First-principles data

- weberite (Na$_2$MgAlF$_7$), S atom occupying a F lattice site (SF) (next to 1 Al), 1 out of 28: vdW-DF-cx net spin moment of the cell 1 μB, largest spin moment on one atom 0.851 μB
- tetragonal TiZn$_{2}$O$_{4}$, Bi$_\text{Zn}$ (6-fold site), 1 in 8: AM05 (remark: doubtful) net spin moment of the cell 0.000 μB, largest spin moment on one atom 0.000 μB